First-principles data

1. chalcopyrite lithium gallium selenide: r2SCAN E$_{f}$ -1.1 eV per atom
2. IrCaF$_{6}$ [R$\bar{3}$]: r2SCAN (remark: the magnetic order is undecided) highest magnetic moment on any atom 0.53 Bohr magnetons, saturation magnetization 0.10 T
3. Nb4MoMn [P4/mmm]: r2SCAN bulk modulus B$_{0}$ 205 GPa
4. CsCl-type HgCa: r2SCAN ρ 7.55 g/cm3, energy above the convex hull of competing phases -74 meV/atom, cohesive energy 1.88 eV per atom, N(E$_{F}$) 0.545 per eV per atom
5. InHf [P4/mmm]: r2SCAN+rVV10 G-modulus 63 GPa, Young's modulus 158 GPa
6. AgAlTe2 [I-42d]: HSE06 (remark: without LO-TO splitting) top zone-centre optical mode 318 cm-1
7. CoLi$_{4}$TeO$_{6}$ [C2]: r2SCAN+U V/N 9 A^3/atom
8. (02$\bar{1}$) Au$_{2}$Ag$_{3}$ surface [P$\bar{1}$]: r2SCAN workfunction 4.7 eV
9. MgTeO$_{4}$ [P2/c]: harmonic phonons in HSE06 (as a correction to r2SCAN's) rms vibrational amplitude of oxygen along a single axis at 298 K with the HSE06 hybrid functional 0.072 Å, average O phonon frequency (HSE06) 496 cm-1
10. MgAg$_{2}$SiTe$_{4}$ [I$\bar{4}$]: r2SCAN ρ 5.17 g/cm3, energy above the convex hull of competing phases 6 meV/atom, cohesive energy 2.99 eV per atom
11. ScNdTe$_{3}$ [Pnma]: r2SCAN+rVV10 E$_{f}$ -1.4 eV per atom
12. neodymium oxysulfide (Nd$_{2}$O$_{2}$S) [P$\bar{3}$m1]: r2SCAN+rVV10 (remark: 4f moments left out) net magnetic moment μ 0.0 μ_B/atom